Simulation summary

According to HSE06 (relaxed in HSE06), V_O defect in amorphous In-Zn oxide, In/Zn = 2/1 (mean over sites) (remark: a learned potential made the glass; not checked against measurements) has a lowest single-hop vacancy migration barrier, charge +2 of 0.63 eV.

At the HSE level, amorphous gallium zinc oxide (Ga:Zn = 2:1 in atomic ratio) with interstitial hydrogen (mean over 3 sites with 2 Zn around the site) (remark: a learned potential made the glass; not checked against measurements; in r2SCAN it would probably ionise first at some sites) shows a lowest single-jump barrier, M–H → M′–H, charge -1 of 1.11 eV.

At the DD-PBE0 level, an O vacancy binding two H atoms in amorphous In-Ga-Zn-O (In:Ga:Zn = 5:1:3) (mean over sites) (remark: a learned potential made the glass; not checked against measurements; a larger cell would probably lower r2SCAN's barrier at most sites) shows a lowest single-step Ea (2 M–H → M–H + O–H, q = 0) of 1.38 eV and a lowest single-step Ea (2 M–H → H2, q = 0) of 1.17 eV.

According to r²SCAN, (H2)_i in low-density a-InGaZnO4 (ρ = 5.24 g cm⁻³) (mean over sites beside voids) (remark: a learned potential made the glass; not checked against measurements) has a lowest single-hop Ea (H2 → metal–H + OH, q = 0) of 0.49 eV and a smallest site-to-site hopping barrier of H2 (one hop, charge 0) of 0.90 eV.

At the r²SCAN level, V_O defect in amorphous Ga-Zn oxide, Ga/Zn = 1/1 (mean over sites) (remark: a learned potential made the glass; not checked against measurements) shows a lowest single-hop vacancy migration barrier, charge +2 of 0.75 eV.

According to HSE, a-In-Ga-Zn-O (In:Ga:Zn = 3:1:1) containing an H_i defect (mean over sites) (remark: a learned potential made the glass; not checked against measurements; only 6 of 32 sites gave a value; a larger cell would probably lower r2SCAN's barrier at most sites) has a ΔE‡ of the lowest-barrier hop from H on metal to hydroxyl, defect charge -1 of 0.77 eV.

According to DD-PBE0, an interstitial H2 molecule in amorphous In-Ga oxide (In:Ga = 3:1) (mean over sites beside voids) (remark: a learned potential made the glass; not checked against measurements) has a lowest single-hop Ea (H2 → metal–H + OH, q = 0) of 0.62 eV and a smallest site-to-site hopping barrier of H2 (one hop, charge 0) of 0.75 eV.

According to HSE, amorphous indium gallium oxide (In:Ga = 1:2 in atomic ratio) with interstitial hydrogen (mean over 6 sites with 2 Ga around the hydroxyl's O) (remark: a learned potential made the glass; not checked against measurements) has a minimum single-hop proton migration barrier to another O, q = +1 of 0.68 eV.

According to r²SCAN, an O vacancy holding one H in amorphous In-Zn oxide (In:Zn = 1:3) (mean over sites) (remark: a learned potential made the glass; not checked against measurements; only 10 of 21 sites gave a value; in r2SCAN it would probably ionise first at some sites) has a lowest single-jump barrier, M–H → M′–H, charge +1 of 1.31 eV.

According to HSE, a-In-Ga-Zn-O (In:Ga:Zn = 2:1:1) containing an H_i defect (mean over sites) (remark: a learned potential made the glass; not checked against measurements) has a minimum single-hop proton migration barrier to another O, q = +1 of 0.73 eV.

At the HISS level, interstitial H in amorphous Ga-Zn oxide (Ga:Zn = 1:2) (mean over sites) (remark: a learned potential made the glass; not checked against measurements; in r2SCAN it would probably ionise first at some sites) shows a lowest single-jump barrier, M–H → M′–H, charge -1 of 0.85 eV.

At the HSE level, an O vacancy binding two H atoms in amorphous In-Ga-Zn-O (In:Ga:Zn = 1:2:1) (mean over sites) (remark: a learned potential made the glass; not checked against measurements; a larger cell would probably lower r2SCAN's barrier at some sites) shows a lowest single-step Ea (2 M–H → H2, q = 0) of 1.26 eV.

According to HISS, amorphous indium gallium oxide (In:Ga = 2:1 in atomic ratio) with interstitial hydrogen (mean over sites) (remark: a learned potential made the glass; not checked against measurements) has a minimum single-hop proton migration barrier to another O, q = +1 of 0.82 eV.

According to DD-PBE0, an interstitial H2 molecule in a-InGaZnO of composition In:Ga:Zn = 1:3:2 (mean over sites beside voids) (remark: a learned potential made the glass; not checked against measurements) has a lowest single-hop Ea (H2 → metal–H + OH, q = 0) of 0.84 eV and a smallest site-to-site hopping barrier of H2 (one hop, charge 0) of 0.94 eV.

At the HSE06 (relaxed in HSE06) level, amorphous indium zinc oxide (In:Zn = 5:1 in atomic ratio) with interstitial hydrogen (mean over sites) (remark: a learned potential made the glass; not checked against measurements) shows a minimum single-hop proton migration barrier to another O, q = +1 of 0.68 eV.

According to DD-PBE0, a-In-Ga-Zn-O (In:Ga:Zn = 1:3:6) containing an H_i defect (mean over sites) (remark: a learned potential made the glass; not checked against measurements) has a minimum single-hop proton migration barrier to another O, q = +1 of 0.74 eV.

At the HSE06 (relaxed in HSE06) level, a-In-Ga-Zn-O (In:Ga:Zn = 1:4:1) containing an H_i defect (mean over sites) (remark: a learned potential made the glass; not checked against measurements) shows a minimum single-hop proton migration barrier to another O, q = +1 of 0.69 eV.

According to HSE, a-In-Ga-Zn-O (In:Ga:Zn = 2:2:1) containing an H_i defect (mean over 3 sites with 3 In around the hydroxyl's O) (remark: a learned potential made the glass; not checked against measurements) has a minimum single-hop proton migration barrier to another O, q = +1 of 0.75 eV.

At the DD-PBE0 level, oxygen vacancy in amorphous indium–gallium–zinc oxide (In:Ga:Zn atomic ratio 2:1:3) (mean over sites) (remark: a learned potential made the glass; not checked against measurements) shows a lowest single-hop vacancy migration barrier, charge +2 of 0.55 eV.

According to DD-PBE0, an O vacancy holding one H in amorphous In-Zn oxide (In:Zn = 1:5) (mean over sites) (remark: a learned potential made the glass; not checked against measurements) has a lowest single-jump barrier, M–H → M′–H, charge +1 of 1.25 eV.

At the HSE06 (relaxed in HSE06) level, interstitial H in amorphous In-Ga-Zn oxide (In:Ga:Zn = 4:1:1) (mean over sites) (remark: a learned potential made the glass; not checked against measurements; in r2SCAN it would probably ionise first at some sites) shows a lowest single-jump barrier, M–H → M′–H, charge -1 of 0.88 eV.

According to HSE, an O vacancy in amorphous In-Ga-Zn oxide (In:Ga:Zn = 2:1:2) (mean over 3 sites with 1 In + 1 Ga + 1 Zn around the O site) (remark: a learned potential made the glass; not checked against measurements) has a lowest single-hop vacancy migration barrier, charge +2 of 0.95 eV.

According to HSE06 (relaxed in HSE06), an O vacancy binding two H atoms in amorphous In-Ga-Zn-O (In:Ga:Zn = 10:1:1) (mean over sites) (remark: a learned potential made the glass; not checked against measurements; a larger cell would probably lower r2SCAN's barrier at most sites) has a lowest single-step Ea (2 M–H → H2, q = 0) of 1.33 eV.

According to HSE, a-In-Ga-Zn-O (In:Ga:Zn = 3:1:2) containing an H_i defect (mean over 4 sites with 1 In + 1 Ga around the site) (remark: a learned potential made the glass; not checked against measurements; in r2SCAN it would probably ionise first at some sites) has a lowest single-jump barrier, M–H → M′–H, charge -1 of 0.69 eV.